{"compound": "wurtzite aluminum nitride", "space_group": "P6_3mc", "system": "substitutional Hf impurity at the Al site, charge 0, spin 1/2, about Cs symmetry, nucleus: N with 4 Al at 1.87 to 1.90 Å, 3.55 Å from the atom with the most spin", "method": "HSE06", "¹⁴N A-tensor eigenvalue of smallest magnitude [MHz]": 22.8, "intermediate-magnitude principal value of the ¹⁴N hyperfine tensor [MHz]": 22.9, "A(¹⁴N) principal value (largest in magnitude) [MHz]": 27.9, "core-polarization contribution to the ¹⁴N isotropic hyperfine coupling constant [MHz]": -1.12}
{"compound": "wurtzite gallium nitride", "system": "substitutional Sn impurity at the Ga site adjacent to interstitial F, charge +1, spin 1/2, about C1 symmetry, nucleus: N with 4 Ga at 1.93 to 1.96 Å, 2.74 Å from the atom with the most spin", "method": "HSE06", "¹⁴N A-tensor eigenvalue of smallest magnitude [MHz]": 9.55, "intermediate-magnitude principal value of the ¹⁴N hyperfine tensor [MHz]": 9.68, "A(¹⁴N) principal value (largest in magnitude) [MHz]": 22.5, "core-polarization contribution to the ¹⁴N isotropic hyperfine coupling constant [MHz]": -4.14}
{"compound": "h-boron nitride", "space_group": "P6_3/mmc", "system": "substitutional Mg impurity at the B site adjacent to a substitutional Si impurity at the B site, at the measured lattice, charge +1, spin 1/2, about C1 symmetry, nucleus: N with 2 B at 1.43 to 1.44 Å and 1 Mg at 2.00 Å, with the most spin", "method": "HSE06", "¹⁴N A-tensor eigenvalue of smallest magnitude [MHz]": 8.97, "intermediate-magnitude principal value of the ¹⁴N hyperfine tensor [MHz]": 10.8, "A(¹⁴N) principal value (largest in magnitude) [MHz]": 115, "core-polarization contribution to the ¹⁴N isotropic hyperfine coupling constant [MHz]": -34.7}
{"compound": "beta-Si3N4", "space_group": "P63/m", "system": "Pd on Si's site, charge -1, spin 3/2, about Cs symmetry, nucleus: N with 2 Si at 1.68 Å and 1 Pd at 1.95 Å, 1.95 Å from the atom with the most spin", "method": "HSE06", "remark": "the ground state is unsure", "¹⁴N A-tensor eigenvalue of smallest magnitude [MHz]": 7.06, "intermediate-magnitude principal value of the ¹⁴N hyperfine tensor [MHz]": 14.3, "A(¹⁴N) principal value (largest in magnitude) [MHz]": 18.6, "core-polarization contribution to the ¹⁴N isotropic hyperfine coupling constant [MHz]": -6.04}
{"compound": "monoclinic zirconium dioxide", "space_group": "P2_1/c", "system": "substitutional Cl impurity at the O site adjacent to a substitutional N impurity at the O site, charge +3, spin 1/2, on the O site with 3 Zr at a mean 2.09 Å and the O site with 3 Zr at a mean 2.09 Å, about C1 symmetry, nucleus: N with 1 O at 1.37 Å and 2 Zr at 2.15 to 2.26 Å, part of the defect and with the most spin", "method": "HSE06", "¹⁴N A-tensor eigenvalue of smallest magnitude [MHz]": -5.50, "intermediate-magnitude principal value of the ¹⁴N hyperfine tensor [MHz]": -8.59, "A(¹⁴N) principal value (largest in magnitude) [MHz]": 111, "core-polarization contribution to the ¹⁴N isotropic hyperfine coupling constant [MHz]": -39.4}